Calculated properties

Calculations on TaRhP in Pnma (r2SCAN structure, axes b < a < c) with LAK yield a ballistic conductance per unit area across the (001) plane of 0.494 ×10¹⁵ S/m², a ballistic conductance per unit area across the (100) plane of 0.469 ×10¹⁵ S/m², a ballistic conductance per unit area across the (010) plane of 0.472 ×10¹⁵ S/m², a ballistic conductance per unit area across the (110) plane of 0.462 ×10¹⁵ S/m², a ballistic conductance per unit area across the (101) plane of 0.471 ×10¹⁵ S/m² and a ballistic conductance per unit area across the (011) plane of 0.481 ×10¹⁵ S/m².
Calculations on full-Heusler HfNi₂Sn with RPBE + Boltzmann transport with electron-phonon scattering (remark: the same calculation in r2SCAN missed its lab check) yield an electron-phonon resistivity ρ_e-ph at T = 295 K of 40.1 uOhm cm and a λ_mfp at 295 K, from ρλ/ρ_e-ph of 3.40 nm.
With LC-ωPBE-D3(BJ)/SMD//B3LYP-D4, we obtain for the Si(OH)₃-SiH₃ + ClO⁻ reaction in water (Si–Si bond oxidation, silicon cluster model) (3 further explicit waters, etchant at 1 mol/L, one-step oxidation) (remark: this method missed its lab check) a ΔG_RC relative to isolated reactants (T = 25 °C) of 14.1 kJ mol⁻¹, a Gibbs energy of the transition state relative to the separated reactants (2 Si-O bonds form, Si-Si breaks and O-Cl breaks, 25 °C) of 43.5 kJ/mol and a relative Gibbs energy of the post-reaction complex (25 °C, separated reactants as zero) of -506.6 kJ mol⁻¹.
With r²SCAN ΔSCF on r²SCAN+rVV10 geometries, we obtain for a surface Al atom (bonded to 8 Ni and 5 Al, and to C of the adsorbate; 2.0 Å below the adsorbate-free surface's top heavy atom) beside reacted CF (split into C (on Al and Ni) and F (on Al)) on clean NiAl(110) (coverage 1.08 per nm²) (remark: its lab check passed, but had no case like this; other products may be lower) an Al 2p3/2 chemical shift referenced to the substrate's own Al 2p3/2 line of 0.21 eV, an initial-state component of the Al 2p3/2 binding energy shift with respect to the substrate line of 0.24 eV and a final-state (screening) contribution to the Al 2p3/2 binding energy shift from the substrate line of -0.03 eV.